{"formula": "Sr2BrClI2", "sg": "Cm", "xc": "r²SCAN+rVV10", "remark": "doubtful: the cell and its end members may not have kept one structure", "energy of mixing from SrBrI and SrClI in the C2/m structure [meV/atom]": 19.08}